We ran r2SCAN + one-dimensional multiphonon theory with HSE06 coupling on a defect pair of a C-for-O substitution and an interstitial H atom in corundum (Al<sub>2</sub>O<sub>3</sub>) (total magnetization (μB): 1 for q = 0, 0 for q = -1) (remark: such values missed their lab check badly, and real capture can be far faster) and found that its direct multiphonon capture cross-section at 300 K (electron capture at charge 0) is 1.2e-24 cm².